First-principles data

diamond cubic silicon in Fd3̄m, complex of substitutional Pt and substitutional Sb (Pt_Si–Sb_Si), total magnetic moment 0 μB for q = +1 and 1 μB for q = 0; DFT-r2SCAN (remark: such values missed their lab check); lattice relaxation energy in charge state +1, starting from the relaxed structure of charge state 0: 0.11 eV; electron–phonon coupling strength (Huang–Rhys factor) in charge state +1, from the geometry of charge state 0: 6.8; effective phonon frequency ħΩ for charge state +1 in the +1/0 configuration coordinate diagram: 16 meV; lattice relaxation energy in charge state 0, starting from the relaxed structure of charge state +1: 0.09 eV; electron–phonon coupling strength (Huang–Rhys factor) in charge state 0, from the geometry of charge state +1: 5.7; effective phonon frequency ħΩ for charge state 0 in the +1/0 configuration coordinate diagram: 16 meV